Simulation summary

F_{C} (site 3 of 4) in Zr2Ta5C7 in C2/m (1-in-21 replacement) was studied in r2SCAN meta-GGA, where its substitutional energy equals -2.49 eV.
Hg_{Al} in Sc3AlN4 in R-3m (1-in-4 replacement) was studied in DFT (PBE) (remark: doubtful: it includes the strain energy of another functional's geometry), where its substitutional energy equals 6.87 eV.
Within r2SCAN meta-GGA, Ga_{Si} (14-fold site) in TiTaSi4 in F222 (1-in-24 replacement) is found to have a substitutional energy of 0.27 eV.
Within DFT (PBE), Cu_{Li} in LiFe2ZnAs2 in P4mm (1-in-4 replacement) is found to have a substitutional energy of 1.14 eV.
Within MACE-MPA-0 (machine-learned potential), Sn substituting for In in LiInOTe in Pmm2 (1 in 8) (remark: doubtful: it relaxed to a cell whose proportions differ from the given one's by over 8%) is found to have a substitutional energy of 0.52 eV.
Mn_{Ta} in HfTa2C3 in P-3m1 (1-in-8 replacement) was studied in revTPSS (remark: doubtful: it includes the strain energy of another functional's geometry), where its substitutional energy equals 2.85 eV.
Within DFT-LDA, C_{P} in GaAlPSb in R3m (1-in-7 replacement) (remark: doubtful: it includes the strain energy of another functional's geometry) is found to have a substitutional energy of 2.46 eV.
Within PET-OMAD-S (machine-learned potential), B_{Si} (site 2 of 2) in MoSiC2 in P3m1 (1-in-8 replacement) is found to have a substitutional energy of 1.93 eV.
Within DFT (PBE), Ga_{Sn} (site 2 of 2) in Sn3GeO8 in Immm (1-in-6 replacement) is found to have a substitutional energy of 1.45 eV.
Within PET-OMat-S (machine-learned potential), Ga_{Ti} in vacancy-ordered double perovskite Rb2TiCl6 in Fm-3m (1-in-4 replacement) is found to have a substitutional energy of 3.76 eV.
Within rVV10, Ga_{Sn} (site 1 of 2) in Sn2Si3Ge5 in Cm (1-in-6 replacement) (remark: doubtful: it includes the strain energy of another functional's geometry) is found to have a substitutional energy of -0.33 eV.
Al_{Si} (site 3 of 6) in SiGe in Pm (1-in-12 replacement) was studied in DFT (PBE) (remark: doubtful), where its substitutional energy equals 0.65 eV.
Within DFT (PBE), Cl_{O} (6-fold site) in Sr2GaTaO6 in I4/m (1-in-24 replacement) is found to have a substitutional energy of 5.32 eV.
Within DFT (PBEsol), Sb_{Se} (next to 3 W) in WMoSe2Te2 in P3m1 (1-in-8 replacement) (remark: doubtful: it includes the strain energy of another functional's geometry) is found to have a substitutional energy of 2.07 eV.
Within PBE+D3(BJ), Mg_{Sb} (next to 3 Se and 3 Te) in Sb2SeTe2 in R3m (1-in-14 replacement) (remark: doubtful) is found to have a substitutional energy of -1.41 eV.
O_{N} (next to 4 Nb and 2 Ta) in TaNbN2 in Imm2 (1-in-16 replacement) was studied in r2SCAN meta-GGA, where its substitutional energy equals -0.84 eV.
Cl_{O} (site 3 of 4) in Mg3ZnO4 in Pmm2 (1-in-16 replacement) was studied in SevenNet-0 (machine-learned potential), where its substitutional energy equals 3.78 eV.
Ag_{Ca} (site 1 of 3) in CaZnO2 in P3m1 (1-in-12 replacement) was studied in DFT (PBEsol), where its substitutional energy equals 6.30 eV.
Ga substituting for Sn (site 5 of 5) in Si6GeSn5 in P3m1 (1 in 15) was studied in PET-OMat-S (machine-learned potential), where its substitutional energy equals -0.08 eV.
Within SevenNet-l3i5 (machine-learned potential), Se_{S} in AgBiS in Pnma (1-in-8 replacement) (remark: doubtful: it relaxed to a cell whose proportions differ from the given one's by over 8%) is found to have a substitutional energy of -0.06 eV.
C_{N} (site 2 of 4) in Sc5AlN6 in P2/m (1-in-12 replacement) was studied in r2SCAN meta-GGA, where its substitutional energy equals 4.26 eV.
Within PBE+D3, Sn substituting for In in hexagonal InGaO3 in P63/mmc (1 in 6) (remark: doubtful: it includes the strain energy of another functional's geometry) is found to have a substitutional energy of 0.75 eV.
O substituting for F in LiF2H in R-3m (1 in 16) was studied in SevenNet-0 (machine-learned potential), where its substitutional energy equals 2.72 eV.
Cu_{Pt} (next to 4 Ge, 4 Pt and 2 Si) in Pt2GeSi in Pmc2_1 (1-in-16 replacement) was studied in DFT (PBE) (remark: doubtful: it includes the strain energy of another functional's geometry), where its substitutional energy equals 1.25 eV.